formula, symmetry, theory, result, experiment
AsCV2, P63/mmc, r2SCAN, spin moment of V 0.00 μB, -
O18Pb2Se5V3, Pnma, HSE06+D3, spin moment of V 0.70 μB, -
corundum-type O3V2, -, PBEsol, spin moment of V 0.81 μB, ordered moment 1.2 μB (for V)
cubic Laves phase V2Zr, -, optB86b-vdW, spin moment of V 0.00 μB, -
A15 SnV3, -, SCAN, spin moment of V 0.11 μB, -
A15 GaV3, -, BEEF-vdW, spin moment of V 0.22 μB, -
lacunar spinel GaSe8V4, F-43m, BLYP, spin moment of V 1.20 μB, -
Co3V, P63/mmc, vdW-DF2, spin moment of V 0.00 μB; spin moment of Co 0.00 μB, -
rock-salt VO, Fm-3m, optB86b-vdW, spin moment of V 1.07 μB, -
D022 Ni3V, -, OFR2, spin moment of V 0.00 μB; spin moment of Ni 0.00 μB, -
V4O7, P-1, SCAN, spin moment of V 1.33 μB, -
Ge3V5, I4/mcm, OFR2, spin moment of V 0.00 μB, -
I5LaO16V, P21/c, r2SCAN+rVV10, spin moment of V 0.70 μB, -
NaO6Si2V pyroxene, -, r2SCAN+D3, spin moment of V 1.49 μB, -
lacunar spinel AlS8V4, F-43m, PBE, spin moment of V 0.71 μB, -
MoPt2-type Pt2V, Immm, r2SCAN, spin moment of V 1.13 μB, -